First-principles data

* individual Sr atom on a free-standing 1H-MoTe2 membrane with a single-atom Mo vacancy: HSE06+rVV10 on r2SCAN+rVV10 geometries (remark: not checked against measurements; a trap on the path costs more to leave; leaving the opening costs more) barrier to pass through the sheet from where it lands 1.12 eV
* interstitial Zr inside the layer in free-standing monolayer ZrNCl (β): r2SCAN+rVV10 + SOC (remark: the same atoms are lower as another defect; such values missed their lab check) transition level above valence band (+1/0) 1.64 eV, transition level below conduction band (+1/0) 0.55 eV, transition level relative to the vacuum level (+1/0) -5.30 eV
* SiO2(101) (α-cristobalite, 4.9 single silanols/nm²), band of the symmetric Ge-O stretch of OH bonded to Ge (one mode per cell) at the reacting site before the step Ge-O-H* + Hf(NMe2)4 → Ge-O-Hf(NMe2)3* + HNMe2 (earlier: GeCl4 binds at O-H and loses Cl as HCl, then H2O replaces the grafted group's Cl with OH, releasing HCl (three times)), 1.6 nm² cell: r2SCAN+rVV10 (remark: such values missed their lab check in r2SCAN+rVV10; less sure, as it couples to atoms that were held) harmonic wavenumber 704 cm-1, harmonic wavenumber with D in place of H 688 cm-1
* amorphous InGaZnO4 slab bearing 6.9 OH per square nanometer of surface, band of the symmetric Si-H stretch of SiH2 bonded to two O (one mode per cell) at the reacting site after the step O-SiH2(NEt2)* + H2O → O-SiH2(OH)* + HNEt2 (earlier: SiH2(NEt2)2 binds at O-H and loses NEt2 as HNEt2), 1.2 nm² cell: PBEsol (remark: such values missed their lab check in r2SCAN+rVV10; one small patch, and a learned potential made the glass; the product may have lower forms) harmonic wavenumber 2074 cm-1
* zinc-blende GaP in F-43m, Cd on Ga's site next to Cd on Ga's site, charge -1, spin 1/2, about C2v symmetry, nucleus: Ga with 4 P at 2.30 to 2.37 Å, 2.3 Å from the atom with the most spin, mean of 2 alike: DD-PBE0 on HSE06 geometries net spin on the atom (in its Voronoi cell) 0.001 electrons
* hexagonal GaN, pair made of a Sn-on-Ga substitution and the N self-interstitial (Sn_Ga–N_i), charge 0, C1 but nearly Cs symmetry: HSE06 at r2SCAN's lattice bond length N-N (at the defect) 1.538 Å
* N on O's site near the interface of SiO2 on the polar faces of GaN, 6.0 Å into the amorphous SiO2 from interface 2, the N face, (000-1), of GaN against SiO2, at a site bonded to 2 Si: HISS (remark: one site in one model; a metastable level in HSE06; the same calculation in HSE06 missed its lab check) transition level above valence band of GaN (+1/0) 0.81 eV
* Rh(100) surface with adsorbed Rh(acac)2, acac: acetylacetonate: r2SCAN+rVV10//rev-vdW-DF2 (remark: the same calculation in rev-vdW-DF2 missed its lab check) formation energy (against Rh(s), CH4(g), H2O(g) and H2(g)) 8.84 eV
* reaction Ir(MeCp)(cod)* + O* → Ir(cyclo[CH2CH2CHCHCH2CHCHCH])(MeCp)* + OH* on Ir(100), cod: 1,5-cyclooctadiene: RPBE//rev-vdW-DF2 activation barrier from the separately adsorbed reactants 1.24 eV
* a-InGaZnO (In:Ga:Zn = 5:1:3), Zn atom (bonded to 4 O; 2.98 Å from the defect) at an O vacancy (charge +2; the missing O was bonded to 2 In and 2 Zn; nearest metals In at 2.1 Å, Zn at 2.4 Å, In at 2.5 Å, Zn at 2.7 Å and Zn at 2.9 Å): HSE06 on r2SCAN geometries (remark: such values missed their lab check; a learned potential made the glass; includes a lasting rearrangement of the glass) quadrupole coupling C_Q of ⁶⁷Zn -19.7 MHz
* reaction MoH* → Mo* + H* on Mo/Si-terminated tetragonal MoSi2(110): r2SCAN+rVV10//rev-vdW-DF2 (remark: the same calculation in rev-vdW-DF2 missed its lab check; the top lies below the separated reactants or products) activation barrier from the adsorbed reactant 0.34 eV
* uncovered (110) face of molybdenum, C atom (bonded to H and 2 C, and to Mo of the surface; one of 2 alike) of intact adsorbed MgCp2, coverage 0.89 per nm²: r2SCAN ΔSCF on r2SCAN+rVV10 geometries (remark: its lab check passed, but had no case like this; partly dissociated, with a bond stretched by over 18%) core-level C 1s binding energy (from the Fermi level, calibrated to one measured line) 284.07 eV
* Sn-substituted NiAl(100) (Al-terminated, one Al → Sn, site depth 5.7 Å): rev-vdW-DF2 (remark: this method missed its lab check on pure metals; the clean slab may be magnetic) substitution energy (Sn taken from solid α-Sn, Al returned to solid Al) 1.69 eV
* bixbyite In2O3 in Ia-3, N on O's site next to Zn on In's site, charge -1, spin 1/2, on the In site with 6 O at a mean 2.19 Å, about C1 symmetry, nucleus: In with 1 N at 2.16 Å and 5 O at 2.18 to 2.24 Å, 2.16 Å from the atom with the most spin: DD-PBE0 on HSE06 geometries net spin on the atom (in its Voronoi cell) -0.004 electrons
* amorphous Ga2O3, Ga atom (bonded to 4 O; 3.37 Å from the defect) at interstitial H (charge +1; as a hydroxyl; nearest metals Ga at 2.4 Å, Ga at 2.4 Å, Ga at 2.6 Å, Ga at 2.7 Å and Ga at 3.4 Å): r²SCAN (remark: such values missed their lab check; a learned potential made the glass) quadrupole coupling C_Q of ⁷¹Ga 20.7 MHz, field-gradient asymmetry η 0.29
* N_O near the a-HfO2/a-SiO2 interface, 1.3 Å into the amorphous HfO2 from interface 1, at a site bonded to 3 Hf, Fermi level at the VBM of amorphous HfO2, against N2 molecules and O2 molecules: r²SCAN (remark: one site in one model; includes a wider rearrangement of the stack; not converged with the cell's size; not checked against measurements) formation energy (charge +1) 4.19 eV
* reaction SiH3Cl* → SiH3* + Cl* on Si-terminated CoSi2(111) precovered with 2.7 Me-amd per nm², 1.49 nm² cell, Me-amd: N,N'-dimethylacetamidinate: RPBE//rev-vdW-DF2 (remark: the layer has a lower arrangement that the search missed; the saddle is mainly another motion than the bond's breaking; the clean surface's cell may differ in width; it binds differently on the clean surface) energy of the transition state less that on the clean surface, both relative to the gas 0.56 eV
* the reaction O2* → 2 O* on Si/Ti-terminated C54-TiSi2(131) (axes a < b < c): r2SCAN+rVV10//rev-vdW-DF2 (remark: the same calculation in rev-vdW-DF2 missed its lab check; it probably has a faster way to split; no saddle, as the path falls straight to the products) energy of the proposed path's top above the adsorbed reactant 0.14 eV, energy of the proposed path's top relative to the gas-phase reactant -2.98 eV
* a single Co adatom on Ta(110) with Mn in a quarter of its top layer: r2SCAN+rVV10 (remark: this method missed its lab check on metal adatoms; the adatom is partly embedded, or the surface buckles under it; functionals disagree on its spin; the clean slab's structure differs between functionals; the added element's arrangement is assumed) adsorption energy from the free atom (negative if bound) -4.725 eV
* zinc blende ZnO with Al on 8.33% of the cation sites and compensating vacancies on 4.17% of the cation sites, stress-free, one quasi-random Zn42Al4O48 cell: r2SCAN+rVV10 volume per cation site 23.04 Å³
* a-InGaZnO (In:Ga:Zn = 2:3:1), In atom (neighbours O at 2.08, 2.08, 2.11, 2.12 and 2.25 Å; nearest metal Ga at 3.17 Å; 4.44 Å from the defect) at an O vacancy with one H 3.4 Å away (charge 0; as H on metal; the missing O was bonded to 2 In and 2 Ga; the metals nearest to the vacant site are In at 2.2 Å, In at 2.3 Å, Zn at 2.4 Å, In at 2.7 Å and Ga at 3.2 Å): LAK on r2SCAN geometries (remark: a learned potential made the glass; this form is never the stable one in HSE06) net s spin on the atom (in its PAW sphere) 0.003 electrons, net p spin on the atom (in its PAW sphere) 0.002 electrons, net d spin on the atom (in its PAW sphere) 0.001 electrons
* Zr(NMe2)4 adsorbed on Si(111), with one CH3 on each top Si atom, coverage 0.87 per nm², intact: r2SCAN+rVV10 shortest nonbonded distance from adsorbate H to surface H 2.32 Å, largest change in Zr-N bond length on adsorption 0.014 Å
* fourth transition state in the aqueous cleavage of the Si-N bond of Si(NH2)2(OH)-NHSiH3 (a cluster model of silicon nitride) by water, 6 further explicit waters, in pure water, associative path; at this point: H transfer: ωB97M-V/SMD//B3LYP-D4 Si-N Wiberg bond order (bond to the leaving group) 0.53, intrinsic atomic orbital charge on the central Si 1.76 e, intrinsic atomic orbital charge on the leaving N -1.04 e
* Ir1 Si1 in Pnma, Ir vacancy migration, self-diffusion, axes b < a < c: PBEsol on r2SCAN geometries (remark: not checked against measurements; an upper bound; activation energies built on it missed their lab check) migration barrier (in all three dimensions) 3.01 eV